Ti(10-10) (P63/mmc)/Lu2SiO5(20-1) (C2/c) stack / r2SCAN+rVV10 with HSE06 band edges (remark: this method failed a lab check: a barrier's change between two metals on one substrate) / electron barrier 1.68 eV / hole barrier 4.84 eV
Zr9S2(001) (I41/amd)/Li3Sb(100) (Fm-3m) stack / r2SCAN+rVV10 with HSE06 band edges (remark: this method failed a lab check: a barrier's change between two metals on one substrate) / electron barrier -0.00697 eV / hole barrier 1.04 eV
YPt2(110) (Fd-3m)/GeTe(110) (Fm-3m) stack / r2SCAN+rVV10 with HSE06 band edges (remark: this method failed a lab check: a barrier's change between two metals on one substrate) / electron barrier 0.333 eV / hole barrier -0.0519 eV
ThN(100) (Fm-3m)/Cu2ZnSnS4(100) (I-4) stack / r2SCAN+rVV10 with HSE06 band edges (remark: this method failed a lab check: a barrier's change between two metals on one substrate) / electron barrier -0.0358 eV / hole barrier 1.37 eV
P63/mmc Os(10-11) on Pnma YScO3(110) / r2SCAN+rVV10 with HSE06 band edges (remark: this method failed a lab check: a barrier's change between two metals on one substrate) / electron barrier 2.96 eV / hole barrier 3.34 eV
Fm-3m ZrN(100) on Fm-3m SrTe(100) / r2SCAN+rVV10 with HSE06 band edges (remark: this method failed a lab check: a barrier's change between two metals on one substrate) / electron barrier -0.00171 eV / hole barrier 2.20 eV
I41/amd YSi2(103) on Cmm2 V2MoO8(100) / r2SCAN+rVV10 with HSE06 band edges (remark: this method failed a lab check: a barrier's change between two metals on one substrate) / electron barrier -0.0223 eV / hole barrier 1.97 eV
Ag on ZnSe(001) / r2SCAN with HSE06 band edges (remark: this method failed a lab check: a barrier's change between two contacts on one III–V crystal; this method failed a lab check: a barrier's change between two nitrides or other such compounds on Si or Ge) / electron barrier 1.31 eV / hole barrier 0.978 eV [lab value: Ag on ZnSe: Schottky barrier for electrons 1.21 eV (300 K, n-type)]
Ni(110) (Fm-3m)/CsCl(110) (Pm-3m) stack / r2SCAN+rVV10 with HSE06 band edges (remark: this method failed a lab check: a barrier's change between two metals on one substrate) / electron barrier 1.83 eV / hole barrier 4.76 eV
monolayer HfS2 on Re(0001) / r2SCAN+rVV10 with HSE06 band edges (remark: this method failed a lab check: a barrier's change between two contacts, against spectra) / electron barrier 0.286 eV / hole barrier 1.77 eV
NbSe2(0001) (P63/mmc)/FeAs2(001) (Pnnm) stack / r2SCAN+rVV10 with HSE06 band edges (remark: this method failed a lab check: a barrier's change between two metals on one substrate) / electron barrier 0.619 eV / hole barrier 0.705 eV
LaZn(110) (Pm-3m)/CoAsS(010) (Pca21) stack / r2SCAN+rVV10 with HSE06 band edges (remark: this method failed a lab check: a barrier's change between two metals on one substrate) / electron barrier 0.812 eV / hole barrier 0.973 eV